First-principles data

| crystal | symmetry | case | method | remark | result |
|---|---|---|---|---|---|
| Sn3Se4 | - | Ga substituting for Sn (site 1 of 2) in a sheet, 1 in 12 | SCAN+rVV10 | doubtful: the cells may differ in a second way, such as a distortion that only some of them made, so their differences needn't come from the stated change | density of states within about 0.4 eV of the Fermi level 0.230 states/eV per atom |
| tetragonal scandium manganese rhodium boride Sc₂MnRh₅B₂ | #127 | - | optPBE-vdW | not the ground state | density of states within about 0.4 eV of the Fermi level 0.452 states/eV per atom; spin polarisation near the Fermi level 30.43 %; largest spin moment on one atom 3.575 μB |
| Lu3NiGa2In3 | P-62m | - | BEEF-vdW | - | density of states within about 0.4 eV of the Fermi level 0.320 states/eV per atom |
| tetragonal V-Al compound V₃Al | #123 | Fe incorporated on the vanadium sublattice (9-fold site), 1 in 24 | MS-B86bl | doubtful | density of states within about 0.4 eV of the Fermi level 0.696 states/eV per atom; spin polarisation near the Fermi level 3.78 %; net spin moment of the cell 3.041 μB; largest spin moment on one atom 1.602 μB |
| trigonal Nb-W-Mo compound NbW₄Mo | #156 | neutral Mo vacancy, 36-atom cell | r2SCAN | - | density of states within about 0.4 eV of the Fermi level 0.487 states/eV per atom |
| triclinic Si₇C₃Ge₄ | #1 | Ga incorporated on the Si sublattice (site 6 of 7), 1 in 14 | HSE06 | - | density of states within about 0.4 eV of the Fermi level 0.060 states/eV per atom |
| cubic scandium zirconium nitride ScZr₃N₄ | #221 | - | PBEsol | - | density of states within about 0.4 eV of the Fermi level 0.302 states/eV per atom |
| trigonal Ag-Cu compound Ag₂Cu | #156 | In incorporated on the Ag sublattice (site 6 of 6), 1 in 24 | GAM | - | density of states within about 0.4 eV of the Fermi level 0.292 states/eV per atom |